Computed values

melilite-type Ca2BeSi2O7 by r2SCAN, Reuss's bound at 300 K => Reuss bulk modulus at 300 K by r2SCAN 112.1 GPa
AgCd(NO2)3 [C2, #5] by r2SCAN => magnetic moment 0.00 μB/atom